Computed values

Task: estimate the HSE06 result for Nb-site Ta (Ta_Nb) (site 1 of 2) in AlC₂Nb₄Zn (space group P-6m2) (substituted fraction x = 1/16).
Answer: ΔE_sub 0.01 eV

Q: What does PBEsol give for Si-site Ga (Ga_Si) (next to 5 Ni, 2 Pd and 2 Pt) in Ni₅Pd₂PtSi₄ (space group Pm) (substituted fraction x = 1/8)?
A: The N(E) within ~0.4 eV of E_F is 0.328 states/eV per atom.

Q: What does r2SCAN give for a neutral Ca monovacancy (V_Ca) (site 2 of 2) in Ca₂MnO₆Ta (space group P2₁/m) (40 atoms per supercell)?
A: The net spin magnetization integrated over the cell is 14 μB and the largest single-site spin moment (m_max) is 3.128 μB.

Q: What does r²SCAN+SOC give for a (0 0 1)-oriented surface of B₁₂Zr (space group Fm-3m) (t_film = 11.0 Å)?
A: The vacuum work function is 5.31 eV.